Calculated properties

[ωB97M-V//ωB97X-D3(BJ)] gas-phase dissociative ionization e⁻ + InMe2(vinyl) → InMe(vinyl) + CH3⁺ + 2 e⁻ (remark: not checked against measurements): thermochemical threshold E_th(0 K) = 12.49 eV
[CCSD(T)//ωB97X-D3(BJ)] dissociative electron capture by gaseous Co(CO)3 to form the Co(CO)2⁻ anion and neutral CO (remark: not checked against measurements; some of this molecule's thresholds have a large triples correction; spin-contaminated; a ground state's spin is unsure): thermochemical threshold E_th(0 K) = 0.61 eV
[CCSD(T)//ωB97X-D3(BJ)] ion-pair production in the gas phase (e + RuF(CO) → CO⁺ + RuF⁻ + e) (remark: not checked against measurements): thermochemical threshold E_th(0 K) = 14.49 eV
[ωB97M-V//ωB97X-D3(BJ)] gas-phase dissociative electron attachment e⁻ + AlMe2(OAc) → AlMe(OAc)⁻ + CH3 (remark: not checked against measurements): thermochemical threshold E_th(0 K) = 2.85 eV
[r²SCAN-D4//ωB97X-D3(BJ)] the gas-phase dissociative ionization e⁻ + CuCp(CNMe) → CuCp⁺ + CNMe + 2 e⁻, CNMe: methyl isocyanide (remark: not checked against measurements): thermochemical threshold E_th(0 K) = 10.05 eV
[B2GP-PLYP-D3(BJ)//ωB97X-D3(BJ)] reaction Si(SH)3(g) + e⁻ → Si(SH)2(g) + SH⁻(g) (remark: not checked against measurements): thermochemical threshold E_th(0 K) = -0.23 eV
[PBE0-D3(BJ)//ωB97X-D3(BJ)] gas-phase dissociative electron attachment e⁻ + Ru(allyl)I → RuI⁻ + allyl (remark: not checked against measurements): thermochemical threshold E_th(0 K) = 1.57 eV
[ωB97M-V//ωB97X-D3(BJ)] gas-phase dissociative ionization e⁻ + GeMe3(tBu) → GeMe2(tBu) + CH3⁺ + 2 e⁻ (remark: not checked against measurements): thermochemical threshold E_th(0 K) = 13.18 eV
[PBE0-D3(BJ)//ωB97X-D3(BJ)] SiF4⁻/SiF4(py) DEA channel (gas phase, intact pyridine as the neutral fragment), py: pyridine (remark: not checked against measurements): thermochemical threshold E_th(0 K) = 0.63 eV
[CCSD(T)//ωB97X-D3(BJ)] gas-phase dissociative electron attachment e⁻ + ZnMe(CF3) → Zn(CF3) + CH3⁻ (remark: not checked against measurements): thermochemical threshold E_th(0 K) = 3.21 eV
[r²SCAN-D4//ωB97X-D3(BJ)] gas-phase dissociative ionization e⁻ + HfPh(OMe)3 → HfPh(OMe)2⁺ (rearranged) + OCH3 + 2 e⁻ (remark: not checked against measurements): thermochemical threshold E_th(0 K) = 10.73 eV
[B2GP-PLYP-D3(BJ)//ωB97X-D3(BJ)] gas-phase dissociative electron attachment e⁻ + CuCl(C2Me2) → CuCl⁻ + MeC≡CMe, C2Me2: 2-butyne (remark: not checked against measurements): thermochemical threshold E_th(0 K) = 0.56 eV